According to r2SCAN, Pt at an interstitial site (Pt_i) in rhombohedral BaTiO3 has a r_min(Pt–O), charge state q = +5 of 1.90 Å, a r_min(Pt–O), charge state q = +4 of 1.94 Å, a r_min(Pt–O), charge state q = +3 of 1.94 Å and a r_min(Pt–O), charge state q = +2 of 2.03 Å.
At the r2SCAN level, Pt at an interstitial site (Pt_i) in zircon-type HfSiO4 shows a r_min(Pt–O), charge state q = +4 of 1.99 Å, a r_min(Pt–O), charge state q = +3 of 1.99 Å, a r_min(Pt–O), charge state q = +2 of 1.97 Å, a r_min(Pt–O), charge state q = +1 of 2.00 Å, a r_min(Pt–O), charge state q = 0 of 2.01 Å and a r_min(Pt–Si), charge state q = -2 of 2.20 Å.